Simulation summary

r2SCAN run on Σ3 (112)[1-10] symmetric tilt CSL boundary in CsCl-type RhAl with Al substituted by Sn, most open Al substitutional site, solute coverage 1/0.87 nm⁻² (remark: not checked against measurements) finished: segregation energy from a substitutional site in bulk RhAl (negative if bound) = -0.89 eV